DFT results

MgHgSn2As3P (space group P1), +1.5% biaxial strain in the (001) plane / PBEsol0+SOC / theoretical band-gap energy: 1.17 eV
rhombohedral Hg₂Zn₄S₅Se (space group R3m), +2% biaxial strain in the (0001) plane / PET-OMat-S (machine-learned potential) / E_strain: 6.012 meV/atom / mean in-plane normal stress in the tension-positive convention: 2.039 GPa
tetragonal MgNb₂Ni₃ (space group P4/mmm), on the lattice of MgNb2Ir3 / HSE06 hybrid DFT / theoretical band-gap energy: 0.00 eV
rhombohedral Cd₅SSe₂Te₂ (space group R3m) / PET-OMAD-S (machine-learned potential) / bulk modulus: 62 GPa
cubic ordered Sr₀.₇₅Ba₀.₂₅O (space group Pm-3m) / DFT (PBEsol) / V/N: 17.9 Å3/atom
Heusler MnPd₂In, -1.5% biaxial strain in the (001) plane / PBEsol+DMFT / max. long-lived d moment (PM state): 4.008 Bohr magnetons / instantaneous d-shell moment (maximum over sites): 4.086 Bohr magnetons
trigonal LaSc₂NC₂ (space group P-3m1) / mBEEF / V/N: 14.5 Å3/atom
orthorhombic Ba₂Cu₃S₅ (space group Cmmm), +3% biaxial strain in the (001) plane / PBEsol+DMFT / max. long-lived d moment (PM state): 0.026 Bohr magnetons / instantaneous d-shell moment (maximum over sites): 0.478 Bohr magnetons / quasiparticle mass enhancement factor m*/m_b: 1.006